Calculated properties

According to r2SCAN+rVV10, the reaction Ga(C2H5)3(g) → Ga(C2H5)2* + C2H5* (dissociative adsorption; Ga(C2H5)2 goes to the As atom and C2H5 to the In atom) at a threefold atom at the trench's edge and the dimer atom that it bears (bare In and bare As) on clean β2(2×4) reconstruction of InAs(001) (cell cross-section 2.96 nm² parallel to the surface) has a length of the new Ga-As bond in the product of 2.40 Å and a length of the new C-In bond in the product of 2.19 Å.